Calculated properties

carbon-doped oxide (SiCOH) with two CH3 for every three Si (amorphous Si27C18O45H54 model), reaction Si-CH3 + H2 → Si-H + CH4 of one molecule with one Si-CH3 bond, at one 1.84 Å bond picked for a low product, with the attacked Si bonded to 3 O and 1 C, and the leaving C to 3 H and 1 Si at angles of 107°, 112° and 113° to the bond, in the product by r²SCAN+rVV10 (remark: the glass is a bond-switching model) => distance from the attacked Si to the molecule's attacking H 1.47 Å
7 at.% F-doped silica glass (SiOF) modeled as Si36F8O68, reaction Si-F + H2 → Si-H + HF of one molecule with one Si-F bond, at one 1.58 Å bond picked as typical, with the attacked Si bonded to F at 1.58, O at 1.60, O at 1.61 and O at 1.61 Å, and the leaving F to 1 Si, in the product by r²SCAN+rVV10 (remark: the glass is a bond-switching model) => distance from the attacked Si to the molecule's attacking H 1.46 Å
Si44N62H26 model of a-SiN:H with 20% hydrogen content, reaction Si-H + H2 → Si-H + H2 of one molecule with one Si-H bond, at one 1.48 Å bond picked as typical, with the attacked Si bonded to 1 H and 3 N, and the leaving H to 1 Si, in the product by r²SCAN+rVV10 (remark: the glass is a bond-switching model) => distance from the attacked Si to the molecule's attacking H 1.48 Å
methylated silica glass (SiCOH) with three Si atoms per methyl group (simulation cell Si30C10O55H30), reaction Si-CH3 + H2 → Si-H + CH4 of one molecule with one Si-CH3 bond, at one 1.83 Å bond picked for a low transition state, with the attacked Si bonded to 3 O and 1 C, and the leaving C to 3 H and 1 Si at angles of 107°, 112° and 113° to the bond, in the product by r²SCAN+rVV10 (remark: the glass is a bond-switching model) => distance from the attacked Si to the molecule's attacking H 1.46 Å
a-SiCN:H (39 at.% H, Si36N22C28H54), reaction Si-CH3 + H2 → Si-H + CH4 of one molecule with one Si-CH3 bond, at one 1.85 Å bond picked for a low product, with the attacked Si bonded to 2 N and 2 C, and the leaving C to 3 H and 1 Si at angles of 108°, 110° and 114° to the bond, in the product by r²SCAN+rVV10 (remark: the glass is a bond-switching model) => distance from the attacked Si to the molecule's attacking H 1.49 Å